[HSE06 hybrid DFT] rhombohedral ZrGe2N4 (R-3m, No. 166): calculated minimum direct band gap = 2.42 eV
[DFT (PBE)] tetragonal La3Si2(201) slab (P4/mbm, No. 127): γ_surf = 0.88 J/m2
[HSE06 with charge correction, with the valence edge from PBE+U shifted to HSE06] Sr-doped Ga18In18N36 layer with a thickness of 4 nm: trap energy E_T − E_V = 0.8215 eV
[r2SCAN+rVV10] monoclinic titanium tritelluride (P21/m, No. 11): volumetric mass density = 6.52 g cm⁻³, E_compound − E_competing phases = 41 meV atom⁻¹, cohesive energy of the solid = 3.66 eV/atom, electronic density of states at the Fermi level N(E_F) = 0.33 per eV per atom
[r2SCAN meta-GGA] monoclinic Li7AlTa2O10 (C2, No. 5): volumetric mass density = 5.51 g cm⁻³, E_compound − E_competing phases = 43 meV atom⁻¹, cohesive energy of the solid = 5.67 eV/atom
[DFT (PBE)] monoclinic Y2Hf4W9Re3 (C2/m, No. 12): calculated band gap = 0.00 eV
[r2SCAN+rVV10] tetragonal ZnMo2S7(001) slab (P-421m, No. 113): IP = 6.75 eV
[our DFT code (PBEsol)] BN: monolayer hexagonal BN with 1 C, 1 O and 1 H added, and 1 B and 2 N removed, structure 02f426: energy relative to the starting structure = -1.45 eV
[PET-MAD corrected by r2SCAN+U, by classical dynamics] tetragonal Na3MoO4Br (P4/nmm, No. 129), element: Na, temperature: 600, vacancies: 2 (remark: the mean slope of a curved Arrhenius plot): Na diffusion activation energy E_a (2% of Na sites vacant, MD with a DFT-corrected MLIP) = 0.38 eV
[VASP (PBEsol)] 10^20.7 cm⁻³ Nb-doped WS2 from growth at 1100 °C and anion share 0.5: decimal logarithm of the hole number density per cubic centimetre = 20.70, thermodynamic supersaturation = -0.0499 eV
[r2SCAN meta-GGA] BaAg2Cl4 (I422): electronic dielectric permittivity ε_el (r2SCAN meta-GGA) = 3.38
[r2SCAN meta-GGA] tetragonal Ti3Nb2Ge3 (I4/m, No. 87): net magnetic moment μ = 0.00 μ_B/atom